Computed values

AlBrI(ads) → AlBr(ads) + I(ads) on Al-terminated Al3Ti(110) by harmonic transition-state theory on optB88-vdW//rev-vdW-DF2 (remark: the same calculation in rev-vdW-DF2 missed its lab check on barriers) => 200 °C forward rate constant, log10(k/s⁻¹) 10.1, 300 °C forward rate constant, log10(k/s⁻¹) 10.5, 400 °C forward rate constant, log10(k/s⁻¹) 10.8, common logarithm of the rate constant of the back reaction in s⁻¹ per site, at 300 °C and unit coverages 12.6
CH2CHCHCH2* + O* → CH2CHCHCH* + OH* on Ru(10-11) by harmonic transition-state theory on RPBE//rev-vdW-DF2 => base-10 logarithm of the per-site forward rate constant in s⁻¹ at 200 °C and unit coverages 0.5, base-10 logarithm of the per-site forward rate constant in s⁻¹ at 300 °C and unit coverages 2.8, base-10 logarithm of the per-site forward rate constant in s⁻¹ at 400 °C and unit coverages 4.4, common logarithm of the rate constant of the back reaction in s⁻¹ per site, at 300 °C and unit coverages 5.2
the reaction CH3NH2* → CH3* + NH2* on W(110) by harmonic transition-state theory on RPBE//rev-vdW-DF2 (remark: only an estimate, as no saddle converged) => 200 °C forward rate constant, log10(k/s⁻¹) -1.6, 300 °C forward rate constant, log10(k/s⁻¹) 0.7, 400 °C forward rate constant, log10(k/s⁻¹) 2.4, common logarithm of the rate constant of the back reaction in s⁻¹ per site, at 300 °C and unit coverages -8.3, log10 of the reaction probability per incident gas molecule at 300 °C -9.8
cleavage of a bond to Cl in SiCl3N(C(CH3)(NCH3))(CH3)* forming SiCl2N(C(CH3)(NCH3))(CH3)* and Cl* on NiSi(111) terminated by a mixed Ni/Si layer by harmonic transition-state theory on r2SCAN+rVV10//rev-vdW-DF2 (remark: the same calculation in rev-vdW-DF2 missed its lab check on barriers; a lower, chelated state may have been missed) => 200 °C forward rate constant, log10(k/s⁻¹) 3.8, 300 °C forward rate constant, log10(k/s⁻¹) 5.5, 400 °C forward rate constant, log10(k/s⁻¹) 6.7
dissociation of adsorbed Rh(CH3C(O)CHC(CH2)O)(CO)2 into adsorbed Rh(CO)2 and adsorbed CH3C(O)CHC(CH2)O on Rh(111) by harmonic transition-state theory on optB88-vdW//rev-vdW-DF2 (remark: the same calculation in rev-vdW-DF2 missed its lab check on barriers; DFT didn't follow the whole path) => 200 °C forward rate constant, log10(k/s⁻¹) 3.3, 300 °C forward rate constant, log10(k/s⁻¹) 5.2, 400 °C forward rate constant, log10(k/s⁻¹) 6.5, common logarithm of the rate constant of the back reaction in s⁻¹ per site, at 300 °C and unit coverages 9.1
surface reaction HCHO_ads → CH2_ads + O_ads on Ir(111) with 13.6 × 10¹⁴ cm⁻² of preadsorbed F, A = 1.03 nm² by harmonic transition-state theory on rev-vdW-DF2 (remark: this method missed its lab check on clean surfaces' barriers; the barrier may be too high, as the path starts above the reactants' lowest state) => 200 °C forward rate constant, log10(k/s⁻¹) -3.4, 300 °C forward rate constant, log10(k/s⁻¹) -0.7, 400 °C forward rate constant, log10(k/s⁻¹) 1.3, common logarithm of the rate constant of the back reaction in s⁻¹ per site, at 300 °C and unit coverages 11.3
the reaction CH3NH2* → CH3* + NH2* on Cu(111) by harmonic transition-state theory on RPBE//rev-vdW-DF2 => 200 °C forward rate constant, log10(k/s⁻¹) -10.8, 300 °C forward rate constant, log10(k/s⁻¹) -6.5, 400 °C forward rate constant, log10(k/s⁻¹) -3.5, common logarithm of the rate constant of the back reaction in s⁻¹ per site, at 300 °C and unit coverages 0.8, log10 of the reaction probability per incident gas molecule at 300 °C -21.7
Ta(NH)I(ads) → TaNI(ads) + H(ads) on ε-TaN(10-11) (N termination) by harmonic transition-state theory on rev-vdW-DF2 (remark: this method missed its lab check on barriers) => 200 °C forward rate constant, log10(k/s⁻¹) 6.0, 300 °C forward rate constant, log10(k/s⁻¹) 7.3, 400 °C forward rate constant, log10(k/s⁻¹) 8.1, common logarithm of the rate constant of the back reaction in s⁻¹ per site, at 300 °C and unit coverages 0.6
reaction AlH2(EtCp)* → AlH(EtCp)* + H* on Al/Co-terminated CoAl(110) by harmonic transition-state theory on RPBE//rev-vdW-DF2 => 200 °C forward rate constant, log10(k/s⁻¹) 12.8, 300 °C forward rate constant, log10(k/s⁻¹) 12.9, 400 °C forward rate constant, log10(k/s⁻¹) 12.9, common logarithm of the rate constant of the back reaction in s⁻¹ per site, at 300 °C and unit coverages 13.0, log10 of the reaction probability per incident gas molecule at 300 °C 0.0
detachment of CH2CHCHCH2 from surface-bound Mo(CH2CHCHCH2), with both CH2CHCHCH2 and Mo staying adsorbed, on Mo(110) by harmonic transition-state theory on RPBE//rev-vdW-DF2 => 200 °C forward rate constant, log10(k/s⁻¹) 7.0, 300 °C forward rate constant, log10(k/s⁻¹) 8.2, 400 °C forward rate constant, log10(k/s⁻¹) 9.0, common logarithm of the rate constant of the back reaction in s⁻¹ per site, at 300 °C and unit coverages 7.7
ligand dissociation step Al[MeC(NiPr)2](C2H5)* → Al(C2H5)* + MeC(NiPr)2* on the Al/Ni-terminated (110) facet of NiAl, iPr-amd: N,N'-diisopropylacetamidinate by harmonic transition-state theory on r2SCAN+rVV10//rev-vdW-DF2 (remark: the same calculation in rev-vdW-DF2 missed its lab check on barriers) => 200 °C forward rate constant, log10(k/s⁻¹) 1.2, 300 °C forward rate constant, log10(k/s⁻¹) 3.2, 400 °C forward rate constant, log10(k/s⁻¹) 4.6, common logarithm of the rate constant of the back reaction in s⁻¹ per site, at 300 °C and unit coverages 5.6
surface reaction CH3NH_ads → CH3_ads + NH_ads at the Si/Ti-terminated (0001) surface of Ti5Si3 by harmonic transition-state theory on RPBE//rev-vdW-DF2 (remark: its magnetic state may differ from rev-vdW-DF2's; the program warned about an electronic state) => 200 °C forward rate constant, log10(k/s⁻¹) 5.1, 300 °C forward rate constant, log10(k/s⁻¹) 6.6, 400 °C forward rate constant, log10(k/s⁻¹) 7.6, common logarithm of the rate constant of the back reaction in s⁻¹ per site, at 300 °C and unit coverages -9.7
reaction TiCpCl* → Ti(Cp)* + Cl* on N/Ti-terminated TiN(100) by harmonic transition-state theory on rev-vdW-DF2 (remark: this method missed its lab check on barriers) => 200 °C forward rate constant, log10(k/s⁻¹) -2.5, 300 °C forward rate constant, log10(k/s⁻¹) 0.2, 400 °C forward rate constant, log10(k/s⁻¹) 2.2, common logarithm of the rate constant of the back reaction in s⁻¹ per site, at 300 °C and unit coverages 10.6
dissociation of SiH2OCH(CH2N(CH3)2)(CH3)* into dmap* and SiH2* on the Ni-terminated δ-Ni2Si(100) surface (axes b < a < c), dmap: 1-dimethylamino-2-propoxide by harmonic transition-state theory on RPBE//rev-vdW-DF2 (remark: a much lower path may exist) => 200 °C forward rate constant, log10(k/s⁻¹) -0.4, 300 °C forward rate constant, log10(k/s⁻¹) 1.9, 400 °C forward rate constant, log10(k/s⁻¹) 3.5, common logarithm of the rate constant of the back reaction in s⁻¹ per site, at 300 °C and unit coverages 6.3
the reaction CH3C(CH2)OH* → CH3C(CH)OH* + H* on Ni(111) by harmonic transition-state theory on rev-vdW-DF2 (remark: this method missed its lab check on barriers) => 200 °C forward rate constant, log10(k/s⁻¹) 8.4, 300 °C forward rate constant, log10(k/s⁻¹) 9.2, 400 °C forward rate constant, log10(k/s⁻¹) 9.8, common logarithm of the rate constant of the back reaction in s⁻¹ per site, at 300 °C and unit coverages 6.6, log10 of the reaction probability per incident gas molecule at 300 °C 0.0
SiH2Br* → SiH2* + Br* on the Mo/Si-terminated (110) surface of tetragonal MoSi2 by harmonic transition-state theory on r2SCAN+rVV10//rev-vdW-DF2 (remark: the same calculation in rev-vdW-DF2 missed its lab check on barriers) => 200 °C forward rate constant, log10(k/s⁻¹) 11.2, 300 °C forward rate constant, log10(k/s⁻¹) 11.5, 400 °C forward rate constant, log10(k/s⁻¹) 11.7, common logarithm of the rate constant of the back reaction in s⁻¹ per site, at 300 °C and unit coverages 6.0
reaction Ru(Me-amd)2(CO)2* → Ru(Me-amd)2(CO)* + CO* on Al-terminated RuAl(100), Me-amd: N,N'-dimethylacetamidinate by harmonic transition-state theory on optB88-vdW//rev-vdW-DF2 (remark: the same calculation in rev-vdW-DF2 missed its lab check on barriers; DFT didn't follow the whole path) => 200 °C forward rate constant, log10(k/s⁻¹) 2.8, 300 °C forward rate constant, log10(k/s⁻¹) 4.6, 400 °C forward rate constant, log10(k/s⁻¹) 5.9, common logarithm of the rate constant of the back reaction in s⁻¹ per site, at 300 °C and unit coverages -12.5, log10 of the reaction probability per incident gas molecule at 300 °C 0.0
decomposition of adsorbed SiIOC(CH3)(CHC(CH3)(O)) to adsorbed acetylacetonate and adsorbed SiI on the silicon-terminated (111) surface of CoSi2, acac: acetylacetonate by harmonic transition-state theory on rev-vdW-DF2 (remark: this method missed its lab check on barriers) => 200 °C forward rate constant, log10(k/s⁻¹) -0.7, 300 °C forward rate constant, log10(k/s⁻¹) 1.8, 400 °C forward rate constant, log10(k/s⁻¹) 3.6, common logarithm of the rate constant of the back reaction in s⁻¹ per site, at 300 °C and unit coverages 3.4
the reaction CH2C(C)CH2* → CH2CC* + CH2* on Al-terminated θ-CuAl2(001) by harmonic transition-state theory on rev-vdW-DF2 (remark: this method missed its lab check on barriers; the surface itself rearranges) => 200 °C forward rate constant, log10(k/s⁻¹) -3.3, 300 °C forward rate constant, log10(k/s⁻¹) -0.4, 400 °C forward rate constant, log10(k/s⁻¹) 1.7, common logarithm of the rate constant of the back reaction in s⁻¹ per site, at 300 °C and unit coverages -0.1
the reaction CoCp(CO)* → Co(CO)* + (Cp)* on Co(0001) by harmonic transition-state theory on optB88-vdW//rev-vdW-DF2 (remark: the same calculation in rev-vdW-DF2 missed its lab check on barriers; the saddle has no imaginary mode on a rigid slab; the barrier may be far too high, as the path may not begin at the reactant's lowest pose) => 200 °C forward rate constant, log10(k/s⁻¹) 5.5, 300 °C forward rate constant, log10(k/s⁻¹) 6.9, 400 °C forward rate constant, log10(k/s⁻¹) 7.8, common logarithm of the rate constant of the back reaction in s⁻¹ per site, at 300 °C and unit coverages 10.4
the reaction SiF3I* → SiF3* + I* on Si-terminated C49-TiSi2(021) (axes a < c < b) by harmonic transition-state theory on rev-vdW-DF2 (remark: this method missed its lab check on barriers) => 200 °C forward rate constant, log10(k/s⁻¹) 9.4, 300 °C forward rate constant, log10(k/s⁻¹) 9.9, 400 °C forward rate constant, log10(k/s⁻¹) 10.2, common logarithm of the rate constant of the back reaction in s⁻¹ per site, at 300 °C and unit coverages -2.6, log10 of the reaction probability per incident gas molecule at 300 °C -4.1